Computed values

[HSEsol+SOC] AgCuScNaCl6 (R3): Θ_D (elastic) = 215.2 K